| Formula | Case | Functional | Remark | Kinetic energy of the reflected helium atom [eV] | Final-to-initial energy ratio of scattered He [%] | θf (scattered He, from normal) [degrees] | Angular deflection of the scattered helium from its initial direction [degrees] |
|---|---|---|---|---|---|---|---|
| pristine tungsten (100) surface | one impact of a neutral 25 eV He atom, incident along the normal, on a line that passes 1.19 Å from W at the top and 1.11 Å from W 1.5 Å below the top, slab at 0 K | r2SCAN molecular dynamics | not checked against measurements; one trajectory, not a mean | 23.21 | 92.8 | 47 | 133 |